When the (100) surface plane of CoPt8 [I4/mmm] (top layer 3 Pt, then CoPt2) is calculated with DFT-r2SCAN, the outward relaxation of surface Pt atoms relative to the slab center is -0.08 angstrom.
When the (001) surface plane of Zn2GeSiN4 [P21] (top layer N, then ZnGe) is calculated with DFT-r2SCAN, the outward relaxation of surface N atoms relative to the slab center is 0.10 angstrom.
We ran DFT-r2SCAN on the (111) surface plane of C15 LuFe2 [Fd-3m] (top layer half a layer of Fe, then Lu) and found that its outward relaxation of surface Fe atoms relative to the slab center is -0.24 angstrom.
We ran DFT-r2SCAN on the (110) surface plane of La5Co2 [C2/c] (top layer La, then Co) and found that its outward relaxation of surface La atoms relative to the slab center is -0.21 angstrom.
When the (110) surface plane of LaTaO4 (lanthanum tantalate) [Cmc21] (top layer O, then La) is calculated with DFT-r2SCAN, the outward relaxation of surface O atoms relative to the slab center is -0.10 angstrom.
We ran DFT-r2SCAN on the (101) surface of Cu3AlSe4 [I-42m] (ending in half a plane of Cu over Se, Cu, Se and Al) and found that its outward relaxation of surface Cu atoms relative to the slab center is -2.26 angstrom.
When the (001) surface plane of V2Pd3 [I4/mmm] (top layer Pd, then V) is calculated with DFT-r2SCAN, the outward relaxation of surface Pd atoms relative to the slab center is -0.05 angstrom.
We ran DFT-r2SCAN on the (10-10) surface of LaAuGe [P63mc] (ending in half a plane of La over AuGe) and found that its outward relaxation of surface La atoms relative to the slab center is -0.25 angstrom.
We ran r2SCAN+rVV10 on the (110) surface of TiTe4 [P4/mcc] (ending in Te over Te and Ti) and found that its outward relaxation of surface Te atoms relative to the slab center is -0.09 angstrom.
When the (110) surface plane of half-Heusler CaAuBi (top layer CaAuBi, then CaAuBi) is calculated with r2SCAN+rVV10, the outward relaxation of surface Ca atoms relative to the slab center is -0.08 angstrom, the outward relaxation of surface Au atoms relative to the slab center is -0.11 angstrom and the outward relaxation of surface Bi atoms relative to the slab center is 0.18 angstrom.
When the (0001) surface of YbZnIn [P63/mmc] (ending in half a plane of Yb over ZnIn) is calculated with DFT-r2SCAN, the outward relaxation of surface Yb atoms relative to the slab center is -0.24 angstrom.
We ran DFT-r2SCAN on the (11-20) surface of ScAlCO [P63mc] (ending in ScAlCO over ScAlCO) and found that its outward relaxation of surface Sc atoms relative to the slab center is -0.11 angstrom, its outward relaxation of surface C atoms relative to the slab center is -0.08 angstrom, its outward relaxation of surface Al atoms relative to the slab center is -0.25 angstrom and its outward relaxation of surface O atoms relative to the slab center is -0.03 angstrom.